DFT results

formula & space group & system & functional & result \\
\hline
Ti$_{2}$Pt$_{2}$InSb & I-42d, no. 122 & - & hybrid DFT (HSE06) & calculated energy gap 1.32 eV \\
CoPtNi$_{2}$ & I4/mmm, no. 139 & substitutional Fe on the Co site, sublattice concentration 1/8 & DFT (r2SCAN) & unit-cell edge length a 3.628 angstrom; lattice constant c 7.294 angstrom; average distance from the dopant site to its 12 nearest neighbors 2.577 angstrom; relative variation of the volume per atom 0.413 % \\
InGa$_{3}$Se$_{2}$S$_{2}$ & P-3m1, no. 164 & substitutional Ge on the Ga site (next to 1 Ga and 3 Se), sublattice concentration 1/18 & rVV10 & ΔE$_{sub}$ 1.43 eV \\
IrAsTe(001) slab & P2$_{1}$/c, no. 14 & 9.3-Å-thick slab & DFT-PBEsol & conduction band minimum below the vacuum level 4.64 eV \\
Ca5Mg4Y & P4/mmm & (101) surface, 15.2 Å film & HSE12s & calculated energy gap 0.00 eV \\
Ti$_{2}$MoWGe$_{4}$Si$_{4}$ & C222, no. 21 & - & DFT-PBEsol & atomic volume 14.3 Å3/atom \\
Mg2BiPO6 & Cmcm & S substituting for O (4-fold site), 1 in 24 & DFT (r2SCAN) & calculated width of the largest electronic gap close to E$_{F}$ 3.360 eV; calculated energy gap between occupied and unoccupied states 3.360 eV \\
Zr$_{6}$C$_{2}$N & - & (101)-oriented film, ~10 Å slab cut parallel to {301} of the tetragonal parent structure, with B occupying the outermost C sites & hybrid DFT (HSE06) & calculated energy gap 0.00 eV \\